Calculated properties

DFT-r2SCAN predicts that ZrNF (space group F-43m) has a volume of 12 Å³/atom.

SevenNet-0 (machine-learned potential) predicts that Fe4PtNi3 (space group No. 12) (biaxial ε∥ = +1.5%, (001) plane) has a volume of 12 Å³/atom.

DFT (LDA) predicts that As5P3O12 (space group No. 1) has a volume of 14 Å³/atom.

DFT-PBEsol predicts that TaWCo6 (space group No. 187) (biaxial ε∥ = -2.4%, (11-20) plane) has a volume of 11 Å³/atom.